DFT results

With B2GP-PLYP-D3(BJ)//ωB97X-D3(BJ), we obtain for the gas-phase dissociative electron attachment e⁻ + SnMe2F → SnMeF + CH3⁻ (remark: not checked against measurements) a thermochemical threshold energy at 0 K of 1.27 eV.

With B2GP-PLYP-D3(BJ)//ωB97X-D3(BJ), we obtain for the ZnCl(CO) + Cl⁻ channel of DEA to gaseous ZnCl2(CO) (remark: not checked against measurements; a ligand is only loosely held, with no true bond) a thermochemical threshold energy at 0 K of 0.90 eV.

With B2GP-PLYP-D3(BJ)//ωB97X-D3(BJ), we obtain for the gas-phase dissociative electron attachment e⁻ + CoClBr → CoBr + Cl⁻ (remark: not checked against measurements; spin-contaminated; an electronic state is unsure) a thermochemical threshold energy at 0 K of 1.09 eV.

With CCSD(T)//ωB97X-D3(BJ), we obtain for the CF2 + I⁻ channel of DEA to gaseous CF2I (remark: not checked against measurements) a thermochemical threshold energy at 0 K of -2.27 eV.

With PBE0-D3(BJ)//ωB97X-D3(BJ), we obtain for the gas-phase ion-pair formation e⁻ + ZrCl3(OPh) → ZrCl3⁺ + OPh⁻ + e⁻ (remark: not checked against measurements) a thermochemical threshold energy at 0 K of 9.78 eV.

Calculations on the gas-phase dissociative ionization e⁻ + BMe2F → BMe2 + F⁺ + 2 e⁻ with r2SCAN-D4//ωB97X-D3(BJ) (remark: not checked against measurements) yield a thermochemical threshold energy at 0 K of 24.65 eV.

With ωB97M-V//ωB97X-D3(BJ), we obtain for the reaction ClCN(g) + e⁻ → CN⁺(g) + Cl(g) + 2e⁻ (parent molecule: cyanogen chloride) a thermochemical threshold energy at 0 K of 18.48 eV.

With CCSD(T)//ωB97X-D3(BJ), we obtain for the gas-phase ion-pair formation e⁻ + Ta(NtBu)H2 → TaH2⁻ + NtBu⁺ (rearranged) + e⁻ (remark: not checked against measurements; a ground state's spin is unsure) a thermochemical threshold energy at 0 K of 11.69 eV.

With CCSD(T)//ωB97X-D3(BJ), we obtain for the gas-phase dissociative electron attachment e⁻ + SiMe3(OMe) → SiMe3⁻ + OCH3 (remark: not checked against measurements) a thermochemical threshold energy at 0 K of 4.19 eV.

With r2SCAN-D4//ωB97X-D3(BJ), we obtain for ion-pair dissociation of gaseous Al(NH3) into Al⁻ and NH3⁺ by electron impact (remark: not checked against measurements; a structure keeps a stray imaginary mode) a thermochemical threshold energy at 0 K of 9.91 eV.

Calculations on the gas-phase dissociative ionization e⁻ + AsCl2(SH) → AsCl2 + SH⁺ + 2 e⁻ with B2GP-PLYP-D3(BJ)//ωB97X-D3(BJ) (remark: not checked against measurements) yield a thermochemical threshold energy at 0 K of 12.74 eV.

With ωB97M-V//ωB97X-D3(BJ), we obtain for the reaction LaF3(g) + e⁻ → LaF2⁺(g) + F(g) + 2e⁻ (remark: not checked against measurements) a thermochemical threshold energy at 0 K of 12.29 eV.